Task: estimate the HSE06 ΔSCF on r²SCAN geometries result for an In atom (neighbours O at 2.15, 2.18, 2.20, 2.23 and 2.33 Å; H at 1.84 Å; nearest metal In at 3.15 Å; 1.84 Å from the defect) at interstitial H (charge -1; as H on metal; nearest metals In at 1.8 Å, In at 2.3 Å, Ga at 3.2 Å, Zn at 3.5 Å and Ga at 3.5 Å) in amorphous InGaZnO4 of low density (5.53 g/cm³) (remark: not checked against measurements; a learned potential made the glass; usually not the lowest form at this charge; without the cell's charged background, about 0.2 eV higher per unit of positive charge).
Answer: In 3d core-level binding energy shift relative to the In average in the defect-free film -0.33 eV

Q: What does r²SCAN ΔSCF give for an In atom (with a share of the trapped electrons; neighbours O at 2.10, 2.19, 2.32, 2.34 and 2.47 Å; nearest metal In at 2.84 Å; 2.22 Å from the defect) at an O vacancy (charge 0; the missing O was bonded to 4 In; nearest metals In at 2.1 Å, In at 2.2 Å, In at 2.6 Å, In at 2.7 Å and Zn at 3.3 Å) in amorphous In-Zn mixed oxide with a molar In-to-Zn ratio of 5:1 (remark: not checked against measurements; a learned potential made the glass; the structure isn't a minimum in HSE06)?
A: The In 3d core-level binding energy shift relative to the In average in the defect-free film is -0.19 eV.

Task: estimate the HSE06 ΔSCF on r²SCAN geometries result for an In atom (neighbours O at 2.11, 2.13, 2.15, 2.22 and 2.27 Å; H at 1.82 Å; nearest metal Zn at 3.17 Å; 1.82 Å from the defect) at interstitial H (charge -1; as H on metal; nearest metals In at 1.8 Å, In at 2.1 Å, Zn at 2.2 Å, Zn at 2.8 Å and Ga at 3.0 Å) in amorphous 4:1:1 indium-gallium-zinc oxide (remark: not checked against measurements; a learned potential made the glass; the structure isn't a minimum in HSE06; usually not the lowest form at this charge; without the cell's charged background, about 0.2 eV higher per unit of positive charge).
Answer: In 3d core-level binding energy shift relative to the In average in the defect-free film -0.45 eV

Q: What does HSE06 ΔSCF on r²SCAN geometries give for an In atom (neighbours O at 2.19, 2.20, 2.24, 2.24 and 2.24 Å; H at 1.85 Å; nearest metal In at 3.28 Å; 1.85 Å from the defect) at interstitial H (charge -1; as H on metal; nearest metals In at 1.9 Å, In at 2.3 Å, In at 2.9 Å, Ga at 3.1 Å and Ga at 3.4 Å) in amorphous 10:1:1 indium-gallium-zinc oxide (remark: not checked against measurements; a learned potential made the glass; usually not the lowest form at this charge; without the cell's charged background, about 0.2 eV higher per unit of positive charge)?
A: The In 3d core-level binding energy shift relative to the In average in the defect-free film is -0.06 eV.

Q: What does r²SCAN ΔSCF give for the nearest metal to an H on metal at interstitial H (charge -1) in amorphous 2:1:1 indium-gallium-zinc oxide (remark: not checked against measurements; a learned potential made the glass; without the cell's charged background, about 0.2 eV higher per unit of positive charge; some sites include a lasting rearrangement of the glass; most sites probably have a lower form)?
A: The In 3d XPS binding-energy shift from the element's average in the defect-free film (lowest of 10 sites occupied by In) is -0.51 eV, the highest In 3d core-level shift among 10 In sites, relative to the mean In 3d binding energy of the defect-free film is 0.31 eV, the In 3d core-level binding energy shift relative to the In average in the defect-free film, averaged over the 3 sites bonded to 4 O and 1 H is -0.30 eV, the In 3d core-level binding energy shift relative to the In average in the defect-free film, averaged over the 6 sites bonded to 5 O and 1 H is -0.16 eV, the average Zn 2p binding energy shift for 10 sites occupied by Zn, with respect to the Zn average in the defect-free film is -0.09 eV and the Zn 2p XPS binding-energy shift from the element's average in the defect-free film (lowest of 10 sites occupied by Zn) is -0.52 eV.

Task: estimate the LAK ΔSCF on r²SCAN geometries result for an In atom (neighbours O at 2.05, 2.05, 2.08 and 2.08 Å; nearest metal In at 3.38 Å; 2.23 Å from the defect) at an O vacancy (charge +2; the missing O was bonded to 3 In and 1 Ga; nearest metals In at 2.2 Å, Ga at 2.3 Å, In at 2.3 Å, In at 2.8 Å and Ga at 3.1 Å) in amorphous In-Ga mixed oxide with a molar In-to-Ga ratio of 3:1 (remark: not checked against measurements; a learned potential made the glass; without the cell's charged background, about 0.2 eV higher per unit of positive charge).
Answer: In 3d core-level binding energy shift relative to the In average in the defect-free film 0.44 eV

Q: What does HSE06 ΔSCF on r²SCAN geometries give for an In atom (neighbours O at 2.12, 2.15, 2.19, 2.20 and 2.35 Å; H at 1.97 Å; nearest metal Ga at 3.02 Å; 1.97 Å from the defect) at an O vacancy holding two H (charge 0; as two H on metals; the missing O was bonded to 1 In and 2 Ga; nearest metals Ga at 1.9 Å, In at 2.4 Å, In at 3.1 Å, Ga at 3.3 Å and Ga at 3.4 Å) in amorphous In-Ga mixed oxide with a molar In-to-Ga ratio of 1:2 (remark: not checked against measurements; a learned potential made the glass; includes a lasting rearrangement of the glass)?
A: The In 3d core-level binding energy shift relative to the In average in the defect-free film is -0.52 eV.

Task: estimate the r²SCAN ΔSCF result for the Li<sub>In</sub> defect in cubic indium(III) oxide (charge -2, on the In site with 6 O at 2.13 to 2.23 Å, atom: In with 6 O at 2.12 to 2.23 Å, 3.4 Å from the defect) (remark: such values missed their lab check, which had only other elements).
Answer: In 3d XPS chemical shift vs. the equivalent site in the defect-free crystal -0.87 eV, In 3d BE shift referenced to the mean over In sites in the pristine host -0.91 eV, In 3d BE shift due to initial-state effects, relative to the same lattice site in the pristine bulk -0.87 eV and ΔE<sub>B</sub>(In 3d) due to final-state effects (vs. the same site in the pristine host) 0.00 eV

Task: estimate the HSE06 ΔSCF on r²SCAN geometries result for an In atom (neighbours O at 2.11, 2.14, 2.19, 2.19, 2.23 and 2.35 Å; nearest metal Ga at 3.03 Å) in amorphous 5:1:3 indium-gallium-zinc oxide (defect-free, quenched sample 1) (remark: not checked against measurements; a learned potential made the glass).
Answer: In 3d core-level binding energy shift relative to the In average in the defect-free film -0.10 eV

Q: What does LAK ΔSCF on r²SCAN geometries give for an In atom (with a share of the trapped electrons; neighbours O at 2.11, 2.13, 2.16 and 2.65 Å; nearest metal In at 2.78 Å; 4.52 Å from the defect) at interstitial H (charge -1; as a hydroxyl; nearest metals Zn at 2.4 Å, In at 2.6 Å, In at 2.8 Å, In at 2.9 Å and In at 3.1 Å) in amorphous In-Ga-Zn oxide (In:Ga:Zn = 5:1:6) (remark: not checked against measurements; a learned potential made the glass; metals trap two of the electrons, and in HSE06 such forms are almost never as stable as charge +1; includes a lasting rearrangement of the glass; without the cell's charged background, about 0.2 eV higher per unit of positive charge)?
A: The In 3d core-level binding energy shift relative to the In average in the defect-free film is -0.25 eV.

Task: estimate the HSE06 ΔSCF on r²SCAN geometries result for an In atom (neighbours O at 2.13, 2.13, 2.14 and 2.22 Å; H at 1.75 Å; nearest metal In at 3.31 Å; 1.75 Å from the defect) at interstitial H (charge -1; as H on metal; nearest metals In at 1.8 Å, Ga at 2.7 Å, In at 2.9 Å, Ga at 3.3 Å and Ga at 3.7 Å) in amorphous In-Ga-Zn oxide (In:Ga:Zn = 2:2:1) (remark: not checked against measurements; a learned potential made the glass; usually not the lowest form at this charge; includes a lasting rearrangement of the glass; without the cell's charged background, about 0.2 eV higher per unit of positive charge).
Answer: In 3d core-level binding energy shift relative to the In average in the defect-free film -0.68 eV

Task: estimate the LAK ΔSCF on r²SCAN geometries result for an In atom (neighbours O at 2.08, 2.10, 2.12 and 2.12 Å; H at 1.82 Å; nearest metal In at 3.08 Å; 1.82 Å from the defect) at interstitial H (charge -1; as H on metal; nearest metals In at 1.8 Å, In at 1.9 Å, Zn at 2.2 Å, Zn at 2.9 Å and Zn at 3.2 Å) in amorphous 1:1:2 indium-gallium-zinc oxide (remark: not checked against measurements; a learned potential made the glass; usually not the lowest form at this charge; includes a lasting rearrangement of the glass; without the cell's charged background, about 0.2 eV higher per unit of positive charge).
Answer: In 3d core-level binding energy shift relative to the In average in the defect-free film -0.51 eV

Task: estimate the HSE06 ΔSCF on r²SCAN geometries result for an In atom (neighbours O at 2.00, 2.03, 2.08 and 2.19 Å; nearest metal Zn at 2.82 Å; 2.39 Å from the defect) at an O vacancy (charge +2; the missing O was bonded to 4 In; nearest metals In at 2.4 Å, In at 2.4 Å, In at 2.5 Å, In at 2.7 Å and Zn at 3.0 Å) in amorphous In-Zn mixed oxide with a molar In-to-Zn ratio of 1:2 (remark: not checked against measurements; a learned potential made the glass; the structure isn't a minimum in HSE06; without the cell's charged background, about 0.2 eV higher per unit of positive charge).
Answer: In 3d core-level binding energy shift relative to the In average in the defect-free film 0.61 eV

Q: What does LAK ΔSCF on r²SCAN geometries give for an In atom (with a share of the trapped electrons; neighbours O at 2.08, 2.12, 2.19, 2.20 and 2.34 Å; nearest metal Ga at 3.07 Å; 2.19 Å from the defect) at an O vacancy holding one H (charge -1; as H on metal; the missing O was bonded to 3 In; nearest metals In at 1.5 Å, In at 2.2 Å, Ga at 2.5 Å, In at 2.7 Å and In at 3.5 Å) in amorphous In-Ga-Zn oxide (In:Ga:Zn = 3:1:2) (remark: not checked against measurements; a learned potential made the glass; it may ionize in a larger cell; metals trap two of the electrons, and in HSE06 such forms are almost never as stable as charge +1; includes a lasting rearrangement of the glass; without the cell's charged background, about 0.2 eV higher per unit of positive charge)?
A: The In 3d core-level binding energy shift relative to the In average in the defect-free film is -0.23 eV.

Q: What does r²SCAN ΔSCF give for an In atom (with a share of the trapped electrons; neighbours O at 2.08, 2.15, 2.25 and 2.36 Å; nearest metal In at 2.91 Å; 1.89 Å from the defect) at an O vacancy (charge 0; the missing O was bonded to 2 In, 1 Ga and 1 Zn; nearest metals In at 1.8 Å, In at 1.9 Å, Ga at 2.2 Å, Zn at 2.5 Å and Ga at 3.6 Å) in amorphous 1:3:2 indium-gallium-zinc oxide (remark: not checked against measurements; a learned potential made the glass)?
A: The In 3d core-level binding energy shift relative to the In average in the defect-free film is -0.39 eV.